At the PBE0-D3(BJ)//ωB97X-D3(BJ) level, the gas-phase dissociative electron attachment e⁻ + SeMe(SMe) → Se(SMe)⁻ + CH3 (remark: not checked against measurements) shows a thermochemical threshold energy at 0 K of 0.52 eV. According to PBE0-D3(BJ)//ωB97X-D3(BJ), the gas-phase dissociative ionization e⁻ + ZnCl2(CO) → ZnCl(CO) + Cl⁺ + 2 e⁻ (remark: not checked against measurements; a ligand is only loosely held, with no true bond) has a thermochemical threshold energy at 0 K of 17.39 eV. At the ωB97M-V//ωB97X-D3(BJ) level, the gas-phase dissociative ionization e⁻ + SnCl4(OMe2) → SnCl3(OMe2)⁺ + Cl + 2 e⁻ (remark: not checked against measurements) shows a thermochemical threshold energy at 0 K of 10.38 eV. At the r2SCAN-D4//ωB97X-D3(BJ) level, the gas-phase dissociative electron attachment e⁻ + Ta(O)Me → TaO⁻ + CH3 (remark: not checked against measurements) shows a thermochemical threshold energy at 0 K of 1.85 eV. At the CCSD(T)//ωB97X-D3(BJ) level, the gas-phase dissociative electron attachment e⁻ + CF3CH=CHF → CF3⁻ + CHF=CH (parent molecule: (E)-1,3,3,3-tetrafluoropropene) (remark: not checked against measurements) shows a thermochemical threshold energy at 0 K of 3.02 eV. According to PBE0-D3(BJ)//ωB97X-D3(BJ), the gas-phase dissociative ionization e⁻ + ZnEt(nPr) → Zn(nPr)⁺ + C2H5 + 2 e⁻ (remark: not checked against measurements) has a thermochemical threshold energy at 0 K of 9.52 eV. At the B2GP-PLYP-D3(BJ)//ωB97X-D3(BJ) level, the gas-phase dissociative ionization e⁻ + SeH(SiMe3) → Se(SiMe3) + H⁺ + 2 e⁻ (remark: not checked against measurements) shows a thermochemical threshold energy at 0 K of 16.77 eV. According to r2SCAN-D4//ωB97X-D3(BJ), the gas-phase dissociative electron attachment e⁻ + ZrCp2Cl2 → ZrCpCl2 + Cp⁻ (remark: not checked against measurements) has a thermochemical threshold energy at 0 K of 1.85 eV. According to CCSD(T)//ωB97X-D3(BJ), the gas-phase dissociative electron attachment e⁻ + nBu → CH3CH2CH2CH + H⁻ (parent molecule: butyl radical) (remark: not checked against measurements; a ground state's spin is unsure) has a thermochemical threshold energy at 0 K of 3.86 eV. At the B2GP-PLYP-D3(BJ)//ωB97X-D3(BJ) level, the gas-phase dissociative ionization e⁻ + AsH(NMe2) → As(NMe2)⁺ + H + 2 e⁻ (remark: not checked against measurements; spin-contaminated) shows a thermochemical threshold energy at 0 K of 9.68 eV. At the CCSD(T)//ωB97X-D3(BJ) level, the gas-phase dissociative electron attachment e⁻ + ZnClBr → ZnCl⁻ + Br (remark: not checked against measurements) shows a thermochemical threshold energy at 0 K of 1.79 eV. According to r2SCAN-D4//ωB97X-D3(BJ), the gas-phase dissociative electron attachment e⁻ + C2F3Br → CF2CBr⁻ + F (parent molecule: bromotrifluoroethylene) (remark: not checked against measurements) has a thermochemical threshold energy at 0 K of 2.53 eV. At the r2SCAN-D4//ωB97X-D3(BJ) level, the gas-phase dissociative electron attachment e⁻ + WO2(OEt)2 → WO2(OEt) + OEt⁻ (remark: not checked against measurements) shows a thermochemical threshold energy at 0 K of 3.04 eV. According to PBE0-D3(BJ)//ωB97X-D3(BJ), the gas-phase dipolar dissociation e⁻ + Ga(OH) → Ga⁺ + OH⁻ + e⁻ (remark: not checked against measurements) has a thermochemical threshold energy at 0 K of 9.00 eV. At the r2SCAN-D4//ωB97X-D3(BJ) level, the gas-phase ion-pair formation e⁻ + SiMe2(SiMe3) → SiMe(SiMe3)⁺ + CH3⁻ + e⁻ (remark: not checked against measurements) shows a thermochemical threshold energy at 0 K of 9.92 eV. At the CCSD(T)//ωB97X-D3(BJ) level, the gas-phase ion-pair formation e⁻ + EtOH → OEt⁺ (rearranged) + H⁻ + e⁻ (parent molecule: ethanol) (remark: not checked against measurements) shows a thermochemical threshold energy at 0 K of 10.02 eV. At the PBE0-D3(BJ)//ωB97X-D3(BJ) level, the gas-phase dissociative ionization e⁻ + Rh(SiH3)(CO)3 → Rh(CO)3 + SiH3⁺ + 2 e⁻ (remark: not checked against measurements) shows a thermochemical threshold energy at 0 K of 11.00 eV. At the CCSD(T)//ωB97X-D3(BJ) level, the gas-phase dissociative ionization e⁻ + Ga(MeCp) → Ga⁺ + MeCp + 2 e⁻ (remark: not checked against measurements) shows a thermochemical threshold energy at 0 K of 9.56 eV. At the B2GP-PLYP-D3(BJ)//ωB97X-D3(BJ) level, the gas-phase dissociative electron attachment e⁻ + Zr(MeCp)(OMe) → Zr(OMe)⁻ + MeCp (remark: not checked against measurements; spin-contaminated) shows a thermochemical threshold energy at 0 K of 4.37 eV. At the CCSD(T)//ωB97X-D3(BJ) level, the InF(OH) + F⁻ channel of DEA to gaseous InF2(OH) (remark: not checked against measurements) shows a thermochemical threshold energy at 0 K of 1.19 eV. According to r2SCAN-D4//ωB97X-D3(BJ), the gas-phase ion-pair dissociation e⁻ + ZrFCl3 → ZrCl3⁺ + F⁻ + e⁻ (remark: not checked against measurements) has a thermochemical threshold energy at 0 K of 11.02 eV. At the ωB97M-V//ωB97X-D3(BJ) level, the reaction MnI(CO)(g) + e⁻ → Mn(CO)⁺(g) + I(g) + 2e⁻ (remark: not checked against measurements) shows a thermochemical threshold energy at 0 K of 9.72 eV. At the PBE0-D3(BJ)//ωB97X-D3(BJ) level, the gas-phase dissociative electron attachment e⁻ + Nb(NtBu)(OH) → Nb(NtBu)⁻ + OH (remark: not checked against measurements; a ground state's spin is unsure) shows a thermochemical threshold energy at 0 K of 3.93 eV. According to ωB97M-V//ωB97X-D3(BJ), the gas-phase dissociative ionization e⁻ + MeCpH → C5H5 (SMILES [C]1=CC=CC1) + CH3⁺ + 2 e⁻ (parent molecule: 1-methylcyclopentadiene) has a thermochemical threshold energy at 0 K of 14.37 eV.